Calculated properties

According to HSE06, the complex formed by Ga-site Li and Ga-site Sn in beta-Ga2O3 (C2/m, No. 12) (charge +1, spin 1, on the Ga site with 4 O at a mean 1.84 Å and the Ga site with 6 O at a mean 2.00 Å, about Cs symmetry, nucleus: Ga with 4 O at 1.82 to 1.86 Å, 3.31 Å from the atom with the most spin, mean of 2 alike) (remark: the isotropic part lacks core polarization) has a smallest-magnitude principal value of the ⁶⁹Ga hyperfine tensor of -6.52 MHz, a ⁶⁹Ga A-tensor eigenvalue of intermediate magnitude of -7.30 MHz and a largest-magnitude principal value of the ⁶⁹Ga hyperfine tensor of -7.37 MHz.